Calculated properties

second intermediate species formed when an aqueous HF2⁻ ion breaks the hafnium–oxygen bond of the HfO2 model compound Hf(OH)F2-OHf(OH)3, 3 further explicit waters, etchant at 1 mol/L, a path on which the metal first binds the new group; at this point: with the bond whole and a new group other than water on the metal by ωB97M-V/SMD//B3LYP-D4 → Hf-O Wiberg bond order (bond to the leaving group) 0.45, intrinsic atomic orbital charge on the central Hf 1.84 e, intrinsic atomic orbital charge on the leaving O -0.83 e
the first transition state in the aqueous cleavage of the Hf-O bond of Hf(OH)3-OHf(OH)3 (a cluster model of HfO2) by HF, 6 further explicit waters, etchant at 1 mol/L, a path on which the metal first binds the new group; at this point: Hf-F forms by ωB97M-V/SMD//B3LYP-D4 → Hf-O Wiberg bond order (bond to the leaving group) 0.44, intrinsic atomic orbital charge on the central Hf 1.74 e, intrinsic atomic orbital charge on the leaving O -0.80 e, Hf-F Wiberg bond order (forming bond) 0.10